Hf3Nb2C3N2 (I4/mmm) by PBEsol+DMFT -> largest long-lived d-shell local moment in the paramagnetic state 0.082 Bohr magnetons, highest instantaneous on-site magnetic moment of the d electrons 1.654 Bohr magnetons, quasiparticle mass renormalisation 1.035
Sn2Si5C4Ge3 (R3m), at 1 GPa by TM -> calculated bandgap 0.0 eV
tetragonal PtNi4 (I4/mmm) by LDA -> magnetic moment 0.5 μB per atom
tetragonal Sc4LiAg3 (P4/mmm) by HSE -> B0 63 GPa